Computed values

PBEsol at r2SCAN's lattice gives the silicon–vacancy complex (Si(Hf)–V(Zr)) in ordered Hf₀.₅Zr₀.₅O₂ (Pc) (polar orthorhombic phase, Hf and Zr in alternate (001) planes, charge -4, C1 symmetry, local vibrational mode: the 3rd highest of 4, mostly of atoms other than the defect's Si) (remark: its lab check passed, but had no case like this) a harmonic vibrational frequency of 809 cm^-1.

scalar-relativistic r2SCAN predicts that an isolated pair of neutral I and Bi atoms (lowest electronic state found, spin-unrestricted) has a net number of unpaired electrons at 1.6 Å of 2, a net number of unpaired electrons at 1.8 Å of 2, a net number of unpaired electrons at 2 Å of 2, a net number of unpaired electrons at 2.2 Å of 2, a net number of unpaired electrons at 2.4 Å of 2 and a net number of unpaired electrons at 2.6 Å of 2.

HSE06-D3(BJ)//r2SCAN+rVV10 gives the reaction Al* + 3 F* + 2 SiI4(g) → Al vacancy + AlFI2(g) + 2 SiFI3(g) at a top Al atom (originally bonded to 3 F and 3 O) on (0001) surface of fluorinated α-Al₂O₃, 10.2 F atoms/nm² (restructured surface, 1.37 nm² supercell) (remark: r2SCAN+rVV10 missed its lab check on which materials etch; the starting site has a lower form; the surface has many rebuilt forms, and lower ones may exist) an overall reaction energy per atom removed of 4.20 eV.

ωB97M-V//ωB97X-D3(BJ) predicts that gaseous Pt(MeCp)⁻ (rearranged, anion of: (methylcyclopentadienyl)platinum) has a spin multiplicity of the ground state of 1.

r2SCAN+rVV10 gives a short-circuited Mo(110)/Hf₀.₅Zr₀.₅O₂(001)/Mo(110) capacitor with a polar Pca2_1 film (8 cation planes thick, ordered alloy, bcc Mo strained to fit the film, abrupt single-domain model, polarization counted from cubic fluorite, with Nb in place of all the outermost cations and 1/2 O added for each outermost cation at its top interface, at the top electrode) (remark: this method missed its lab check; includes any change in the interface's bonding) a change in electron Schottky barrier height on polarization reversal (P away from minus toward the electrode) of 0.43 eV, a thick-film-scaled change in the interfacial barrier E_C − E_F on ferroelectric switching (P away from minus toward the electrode) of 0.46 eV and an eff. screening length of 0.038 Å.

transition-state theory on r2SCAN+rVV10 gives the reaction [C2H3O2]* + Ru(chd)(CO)3 → [C2H3O2]Ru(chd)(CO)2* + CO (Ru(chd)(CO)3 = tricarbonyl(1,3-cyclohexadiene)ruthenium) at a full inhibitor layer of acetic acid (bound by AcOH → C2H3O2* + ½ H2; 5.6 per nm²), less one molecule per cell, on clean TiN (100) facet (cell footprint 1.78 nm², gas pressure set to 10 Pa) (remark: not checked against measurements; from a constrained structure, not a true saddle; its electronic state is in doubt; with estimated vibrations) a log10 of the pre-exponential factor for the reaction from the adsorbed state in s⁻¹ at 250 °C of 13.1 and a log10 of the forward rate constant from the adsorbed state (s⁻¹) at 250 °C of -20.5.

CCSD(T)//ωB97X-D3(BJ) predicts that the production of OH⁻ plus PO₂ by dissociative attachment of a free electron to vapor-phase PO₂(OH) (remark: not checked against measurements) has a thermochemical threshold at 0 K of 2.76 eV.

ωB97M-V/SMD//B3LYP-D4 predicts that the intermediate in the aqueous cleavage of the Si-C bond of Si(OH)3-CH2SiH3 (a cluster model of SiC or SiCO) by F⁻ (2 further explicit waters, etchant at 1 mol/L, associative path; at this point: adduct) has a Si-C Wiberg bond order (bond to the leaving group) of 0.72, an intrinsic atomic orbital partial charge on the central silicon atom of 1.82 e, a net atomic charge of the leaving C from IAO population analysis of -1.12 e and a Wiberg bond index (WBI) for the new Si-F bond of 0.44.